{"compound": "triclinic C₁₈H₁₈AuN₆NaO₂S₆", "space_group": "P-1, no. 2", "method": "r2SCAN+rVV10", "modulus of rigidity [GPa]": 4.6, "Young modulus [GPa]": 12.5, "ν": 0.35, "mass density [g/cm³]": 2.07, "bulk modulus B [GPa]": 12.0, "universal elastic anisotropy index": 6.6}
{"compound": "orthorhombic Ag₃NbSe₂S₂", "space_group": "Cmm2, no. 35", "method": "r2SCAN+rVV10", "modulus of rigidity [GPa]": 10.9, "Young modulus [GPa]": 28.8, "ν": 0.31, "mass density [g/cm³]": 4.79, "bulk modulus B [GPa]": 25.8, "universal elastic anisotropy index": 2.1}
{"compound": "orthorhombic HfIr₂Al₃", "space_group": "Pmc2₁, no. 26", "method": "r²SCAN", "modulus of rigidity [GPa]": 80.8, "Young modulus [GPa]": 211, "ν": 0.31, "mass density [g/cm³]": 11.4, "bulk modulus B [GPa]": 177, "universal elastic anisotropy index": 0.11}
{"compound": "RbCu3S2", "space_group": "C2/m", "method": "r²SCAN", "modulus of rigidity [GPa]": 21.7, "Young modulus [GPa]": 56.8, "ν": 0.31, "mass density [g/cm³]": 5.06, "bulk modulus B [GPa]": 48.2, "universal elastic anisotropy index": 1.4}
{"compound": "La2CoRuO6", "space_group": "P21/c", "method": "r2SCAN+U", "modulus of rigidity [GPa]": 53.9, "Young modulus [GPa]": 146, "ν": 0.35, "mass density [g/cm³]": 7.08, "bulk modulus B [GPa]": 165, "universal elastic anisotropy index": 0.48}
{"compound": "orthorhombic Zr₂Ir₃Pt₃", "space_group": "Pmmm, no. 47", "method": "r²SCAN", "modulus of rigidity [GPa]": 146, "Young modulus [GPa]": 371, "ν": 0.27, "mass density [g/cm³]": 17.7, "bulk modulus B [GPa]": 267, "universal elastic anisotropy index": 0.23}
{"compound": "rhombohedral LaMg₂Ag₂Sn₂", "space_group": "R-3m, no. 166", "method": "r²SCAN", "modulus of rigidity [GPa]": 33.4, "Young modulus [GPa]": 85.6, "ν": 0.28, "mass density [g/cm³]": 6.54, "bulk modulus B [GPa]": 64.3, "universal elastic anisotropy index": 2.7}
{"compound": "rhombohedral Ba₂Ca", "space_group": "R-3m, no. 166", "method": "r²SCAN", "modulus of rigidity [GPa]": 3.6, "Young modulus [GPa]": 9.5, "ν": 0.34, "mass density [g/cm³]": 2.96, "bulk modulus B [GPa]": 9.7, "universal elastic anisotropy index": 4.9}